Calculations on Sn substituting for In in NaAg2InCl6 in R3 (1 in 4) with DD-RSH-CAM (remark: doubtful) yield a calculated widest DOS gap near the Fermi level E_F of 2.206 eV. Calculations on a neutral Sn monovacancy (V_Sn) in Sn2Cd2As3Sb in C2 (32-atom supercell) with hybrid DFT (HSE06) yield a calculated widest DOS gap near the Fermi level E_F of 0.348 eV and a calculated E_LUMO − E_HOMO of 0.348 eV. Calculations on Cr replacing Mo (Cr_Mo) in NiMoP in Pnma (substitution level 1/8) with vdW-DF-cx yield a near-Fermi-level density of states (DOS, window half-width ≈ 0.4 eV) of 0.747 states/eV per atom, a spin polarization near E_F of 3.73 %, a net μ_spin per cell of 2.808 μB and a highest spin magnetic moment among all atomic sites of 2.233 μB. With DFT-PBEsol, we obtain for NiPd5(10-10) surface in R32 (film thickness 4.0 Å) a surface energy γ of 2.0 J/m². With DFT (r2SCAN), we obtain for L21 AlMn2Ti (remark: doubtful) an average volume per atom of 14 Å³/atom. With DFT (r2SCAN), we obtain for a (110) slab of NiB (nickel monoboride) in I41/amd (film thickness 5.2 Å) a ⟨d_NN⟩ of 1.917 angstrom, a distance between the top and bottom atomic planes of the slab of 4.029 angstrom and a shortest interatomic distance of 1.750 angstrom. With DFT (r2SCAN), we obtain for Nb replacing Ag (Nb_Ag) in AgAlO2 (silver aluminium oxide) in Pna21 (substitution level 1/8) a substitutional energy of 0.4 eV. Calculations on neutral Ca on the La site (Ca_La) (site 1 of 4) in Y2La9Ca in P4/mmm (24-atom supercell) with DFT (r2SCAN) yield a near-Fermi-level density of states (DOS, window half-width ≈ 0.4 eV) of 1.429 states/eV per atom. Calculations on a neutral Mo vacancy in NaMo6Se8 in R-3 (30-atom cell, from the pure elements) with DFT (LDA) (remark: doubtful: it includes the strain energy of another functional's geometry) yield a formation enthalpy of 2.6 eV. With DFT (LDA), we obtain for neutral Te on the Se site (Te_Se) (site 1 of 2) in Zn3Se2Te in P3m1 (24-atom supercell, referenced to the pure elements) (remark: doubtful: it includes the strain energy of another functional's geometry) a formation enthalpy of 0.3 eV. With DFT (r2SCAN), we obtain for N substituting for O (site 1 of 2) in Ca2VO3 in Immm (1 in 24) a net μ_spin per cell of 1 μB and a highest spin magnetic moment among all atomic sites of 2.342 μB. With hybrid DFT (HSE06), we obtain for CuLi3Cl4(11-20) surface in R3m (film thickness 3.8 Å) an electron affinity (EA) of 2.0 eV.